Q: What does r²SCAN give for Ga2In6As4Sb3P (space group No. 42)?
A: The volume is 29.0 Å³ per atom.

Q: What does PET-OMAD-S (machine-learned potential) give for Sc4As2PS (space group Imma)?
A: The volume is 18.7 Å³ per atom.

Task: estimate the PBEsol result for TiZr2Mg2 (space group No. 139).
Answer: volume 21.1 Å³ per atom

Q: What does PBEsol give for OsRb2F6 (space group No. 225)?
A: The volume is 17.8 Å³ per atom.